mBJ run on Mg2OsH6 (Fm-3m), Sc substituting for Mg, 1 in 16 finished: net μ_spin per cell = 1 μ_B, largest local magnetic moment (spin contribution) = 0.333 μ_B
r2SCAN run on zinc indium selenide (I-4, tetragonal), neutral missing Zn atom (V(Zn)), under -1% of biaxial strain in the (001) plane, 35-atom cell (remark: doubtful) finished: net μ_spin per cell = 0.250 μ_B, largest local magnetic moment (spin contribution) = 0.039 μ_B
PBEsol run on C5Si4Sn (I-4, tetragonal), neutral missing Si atom (V(Si)), 30-atom cell finished: net μ_spin per cell = 2 μ_B
LDA run on WMoSe4 (P-6m2), neutral H interstitial, 24-atom cell (remark: doubtful) finished: net μ_spin per cell = 0.000 μ_B, largest local magnetic moment (spin contribution) = 0.000 μ_B
LDA run on alpha-trisilicon tetranitride, Sb incorporated on the Si sublattice (Sb(Si)) (site 2 of 2), 1 in 12 (remark: doubtful: the moment doesn't fit the electron count, so bands are partly filled on this k-mesh) finished: net μ_spin per cell = 0.833 μ_B, largest local magnetic moment (spin contribution) = 0.186 μ_B
PBE+D3(BJ) run on InSbSe2Te (R3m, rhombohedral), neutral antisite Se on the Sb sublattice (Se(Sb)), 35-atom cell (remark: doubtful) finished: net μ_spin per cell = 0.455 μ_B, largest local magnetic moment (spin contribution) = 0.066 μ_B
PBE run on HgS2SeZn2 (P3m1, trigonal), P incorporated on the Se sublattice (P(Se)) (next to 4 Hg), 1 in 6 (remark: doubtful: the moment doesn't fit the electron count, so bands are partly filled on this k-mesh) finished: net μ_spin per cell = 0.556 μ_B, largest local magnetic moment (spin contribution) = 0.068 μ_B
vdW-DF-C09 run on zinc-blende carborundum, P incorporated on the C sublattice (P(C)), 1 in 27 (remark: doubtful) finished: net μ_spin per cell = 0.142 μ_B, largest local magnetic moment (spin contribution) = 0.004 μ_B